Calculated properties

Ti3TaGe2Si6 [C222], neutral Ta-on-Ti antisite (next to 4 Ge and 6 Si), 48-atom cell, from the pure elements by LDA (remark: doubtful: it includes the strain energy of another functional's geometry) → defect formation enthalpy ΔH_f 0.4 eV
monoclinic AgCd2GaS2Se2 [Pm, #6], neutral vacancy on the S sublattice (next to 2 Cd and 2 Ga), vs. pure elements, 32 atoms/cell by LDA (remark: doubtful: it includes the strain energy of another functional's geometry) → defect formation enthalpy ΔH_f 3.4 eV